Calculated properties

Calculations on Fe2Co3Ni2 [C2/m] with MACE-MPA-0 (machine-learned potential) yield a G_Hill of 79.52 GPa, a modulus of elasticity (Hill average) of 207.0 GPa, a Poisson's ratio (Voigt–Reuss–Hill average) of 0.302, a longitudinal sound velocity vl (polycrystalline) of 5.718 km/s, an isotropic aggregate VS of 3.048 km/s and an elastic Debye temperature θD of 452.5 K.
Calculations on Ba4SbI5 [C2/m] with PET-MAD-S 1.6 (machine-learned potential) (remark: doubtful) yield a G_Hill of 9.14 GPa, a modulus of elasticity (Hill average) of 23.27 GPa, a Poisson's ratio (Voigt–Reuss–Hill average) of 0.274, a longitudinal sound velocity vl (polycrystalline) of 2.570 km/s, an isotropic aggregate VS of 1.435 km/s and an elastic Debye temperature θD of 130.1 K.
With PET-MAD-S 1.6 (machine-learned potential), we obtain for LaNbSi3 [P6_3/mmc] a G_Hill of 73.58 GPa, a modulus of elasticity (Hill average) of 179.7 GPa, a C11 of 226.4 GPa, a C12 of 65.98 GPa, a C13 of 46.09 GPa and a C33 of 201.8 GPa.
Calculations on Au4Cu5Zn [C2/m] with PET-OMAD-S (machine-learned potential) yield a G_Hill of 37.90 GPa, a modulus of elasticity (Hill average) of 104.8 GPa, a Poisson's ratio (Voigt–Reuss–Hill average) of 0.383, a longitudinal sound velocity vl (polycrystalline) of 3.779 km/s, an isotropic aggregate VS of 1.645 km/s and an elastic Debye temperature θD of 230.1 K.
Calculations on Ti12AlCd3P2 [P-6] with PET-OMat-S (machine-learned potential) yield a G_Hill of 37.61 GPa, a modulus of elasticity (Hill average) of 101.1 GPa, a highest Gamma-point phonon wavenumber of the calculated cell of 436.9 cm⁻¹, an energy relative to the composition-weighted average of Ti6Cd2P and Ti6Al2P in their P-62m forms of 6.737 meV atom⁻¹, a Poisson's ratio (Voigt–Reuss–Hill average) of 0.344 and a longitudinal sound velocity vl (polycrystalline) of 5.449 km/s.
With PET-OMat-S (machine-learned potential), we obtain for Mg2Zr2Zn [I4/mmm] a G_Hill of 27.35 GPa, a modulus of elasticity (Hill average) of 71.81 GPa, a C11 of 88.70 GPa, a C12 of 56.56 GPa, a C13 of 55.82 GPa and a C33 of 68.37 GPa.
With PET-MAD-S 1.6 (machine-learned potential), we obtain for Na3BaSr2AsSb2 [Amm2] a G_Hill of 22.31 GPa, a modulus of elasticity (Hill average) of 53.75 GPa, a highest Gamma-point phonon wavenumber of the calculated cell of 195.2 cm⁻¹, an energy relative to the composition-weighted average of Na3Ba3AsSb2 and Na3Sr3AsSb2 in their P-62m forms of 1.436 meV atom⁻¹, a Poisson's ratio (Voigt–Reuss–Hill average) of 0.204 and a longitudinal sound velocity vl (polycrystalline) of 3.825 km/s.
Calculations on Zr2SiGeO8 [I-4m2] with DFT (PBEsol) yield a G_Hill of 91.47 GPa, a modulus of elasticity (Hill average) of 240.2 GPa, an energy relative to the composition-weighted average of ZrSiO4 and ZrGeO4 in their I41/amd forms of 6.626 meV atom⁻¹, a Poisson's ratio (Voigt–Reuss–Hill average) of 0.313, a longitudinal sound velocity vl (polycrystalline) of 8.193 km/s and an isotropic aggregate VS of 4.274 km/s.